Computed values

Compound & Symmetry & Case & Functional & Remark & Result \\
\hline
cubic ordered Mg0.25Zn0.75S & P-43m & (110) surface plane, Zn2S2-terminated, with MgZnS2 beneath, from the bulk band edges & HSE06 & - & electron affinity 3.50 eV \\
β-Cu2V2O7 & C2/c & (011) surface plane, O-terminated, with O and 3 O beneath, from the bulk band edges & r2SCAN & - & ionization potential 7.77 eV \\
Ca0.369Mg0.631O & Fm-3m & random solid solution & r2SCAN & - & V/N 11.0 Å^3/atom \\
orthorhombic CdGeN2 & Pna21 & (110) surface plane, CdN-terminated, with Cd beneath & r2SCAN & - & γ_surf 1.88 J m-2 \\
4H-SiC & P63mc & O interstitial next to an O interstitial & HSE06 & O_i–O_i(+2) can rearrange into a lower defect & μ_spin(q = +2) 0 μB \\
BaMgNiF6 & P-31c & (10-11) surface, ending in F over F and Ni, from the bulk band edges & HSE06 & - & electron affinity 1.43 eV \\
tetragonal VWSb & I4/mmm & - & r2SCAN+rVV10 & - & M_tot (monolayer) 0.83 μB per formula unit; overall nucleus-to-nucleus thickness of the 2D sheet 7.70 Å; relaxation strain of the exfoliated layer 0.2 %; centre-to-centre layer separation in the crystal 11.27 Å; minimum interatomic separation between neighbouring layers 3.58 Å \\
monoclinic NiP4O11 & P21/c & (010) surface plane, O-terminated, with O and O beneath, from the bulk band edges & HSE06 & - & electron affinity 3.44 eV \\
C40 TaSi2 & P6422 & neutral Si vacancy, Si-rich & r2SCAN & - & E_form 2.02 eV \\
tetragonal AgZn2GaO4 & I-42m & small hole polaron & r2SCAN & - & polaron stabilization energy 0.47 eV; level position above the VBM 1.15 eV; distortion energy E_dist 0.68 eV; hopping energy barrier E_hop 0.22 eV \\
monoclinic Na2VO(P2O7) & P21/c & (010) surface plane, O-terminated, with Na beneath & r2SCAN+U & - & γ_surf 0.40 J m-2 \\
tetragonal Ca3Al2O6 & I4/mmm & Ca vacancy, site 4e at 0 0 0.18 & r2SCAN with HSE06 band edges & further charges may be stable & number of singly occupied orbitals in the -1 charge state 1; number of singly occupied orbitals in the -2 charge state 0.00 \\
TiRu3O8 & Immm & (110) surface, ending in half a plane of Ti over O & r2SCAN & - & γ_surf 1.91 J m-2 \\
monoclinic BaSn2O2(OH)2 & P21/m & - & r2SCAN+rVV10 & - & electron affinity of the monolayer 2.49 eV; overall nucleus-to-nucleus thickness of the 2D sheet 5.82 Å; centre-to-centre layer separation in the crystal 7.13 Å; minimum interatomic separation between neighbouring layers 2.87 Å \\
monoclinic Cd2ZnTe3 & Cc & H interstitial, in the growth that favours it most & r2SCAN+rVV10 with HSE06 band edges & - & formation energy with the Fermi level at midgap 2.04 eV \\
tetragonal SrTiO3 & I4/mcm & Sr vacancy, in the growth that favours it most & r2SCAN with HSE06 band edges & further charges may be stable; By its imaginary polar vibration the perfect crystal would distort at 0 K, and these numbers are for the undistorted form & formation energy with the Fermi level at midgap 1.20 eV \\
triclinic Mg2B2O5 & - & (10-2) surface plane, O-terminated, with O and Mg2B2O beneath, from the bulk band edges & r2SCAN & - & ionization potential 6.83 eV \\
zinc-blende GaAs & - & B replacing Ga next to a H interstitial & HSE06 & shallow levels aren't counted & maximum stable defect charge q 1 e; lower limit of the stable charge-state range -1 e \\
monoclinic BaBe(PO4)F & Cc & (010) surface plane, O-terminated, with O beneath & r2SCAN & - & γ_surf 0.67 J m-2 \\
beta-Ga2O3 & - & C replacing O next to the Ga self-interstitial & r2SCAN & C_O–Ga_i(+6) may not be converged & complex binding energy (> 0 is attractive) for C_O^{3+} + Ga_i^{3+} ⇌ (C_O–Ga_i)^{6+} -1.58 eV \\
benitoite-type KMgP3O9 & - & Mg vacancy & r2SCAN with HSE06 band edges & further charges may be stable & (-/2-) defect level above the top of the valence band 2.88 eV; (-/2-) defect level below the bottom of the conduction band 4.13 eV \\
monoclinic ZnAu2F8 & P21/c & In replacing Zn & r2SCAN with HSE06 band edges & - & (+/0) defect level above the top of the valence band 2.46 eV; (+/0) defect level below the bottom of the conduction band 1.46 eV \\
rhombohedral KLaS2 & R-3m & Zr replacing La & r2SCAN+rVV10 with HSE06 band edges & further charges may be stable & number of singly occupied orbitals in the +1 charge state 0.00; number of singly occupied orbitals in the 0 charge state 1 \\
tetragonal Ag2BeSnS4 & I-42m & (103) surface plane, S-terminated, with Sn beneath, from the bulk band edges & r2SCAN & - & ionization potential 5.73 eV \\